{"formula": "CaW4O12", "sg": "Im-3m, #229", "xc": "r2SCAN meta-GGA", "cell volume per atom [Å^3/atom]": 13.2}
{"formula": "Sn2Sb2O5", "sg": "P21/c", "xc": "r2SCAN meta-GGA", "cell volume per atom [Å^3/atom]": 15.4}
{"formula": "Ga3Te4I", "sg": "C2", "xc": "r2SCAN+rVV10", "cell volume per atom [Å^3/atom]": 32.7}
{"formula": "Ta4Si3", "sg": "I-43d", "xc": "r2SCAN meta-GGA", "cell volume per atom [Å^3/atom]": 16.1}
{"formula": "CuMgMo2N3", "sg": "Pm, #6", "xc": "r2SCAN meta-GGA", "cell volume per atom [Å^3/atom]": 10.2}
{"formula": "CuZrSbO5", "sg": "Cc", "xc": "r2SCAN+rVV10", "cell volume per atom [Å^3/atom]": 11.5}
{"formula": "Co3Ni4Pd", "sg": "R-3m, #166", "xc": "r2SCAN meta-GGA", "cell volume per atom [Å^3/atom]": 11.3}
{"formula": "Cd2BeO3", "sg": "Pca2_1, #29", "xc": "r2SCAN meta-GGA", "cell volume per atom [Å^3/atom]": 11.2}
{"formula": "Ru3P4", "sg": "P-6m2, #187", "xc": "r2SCAN+rVV10", "cell volume per atom [Å^3/atom]": 15.0}
{"formula": "BaSrCu2S3", "sg": "R3m, #160", "xc": "r2SCAN meta-GGA", "cell volume per atom [Å^3/atom]": 22.3}
{"formula": "Th2NiP2", "sg": "P63/mmc", "xc": "r2SCAN meta-GGA", "cell volume per atom [Å^3/atom]": 20.9}
{"formula": "ScS2", "sg": "P2", "xc": "r2SCAN+rVV10", "cell volume per atom [Å^3/atom]": 21.9}
{"formula": "VCrGe2", "sg": "P2_1, #4", "case": "spin-unpolarized", "xc": "r2SCAN meta-GGA", "cell volume per atom [Å^3/atom]": 13.6}
{"formula": "MnTiN2", "sg": "P2/c, #13", "xc": "r2SCAN meta-GGA", "cell volume per atom [Å^3/atom]": 10.0}
{"formula": "Sc12Ni5In", "sg": "Immm, #71", "xc": "r2SCAN meta-GGA", "cell volume per atom [Å^3/atom]": 19.7}
{"formula": "ZrPdB", "sg": "Pmmm, #47", "xc": "r2SCAN meta-GGA", "cell volume per atom [Å^3/atom]": 13.7}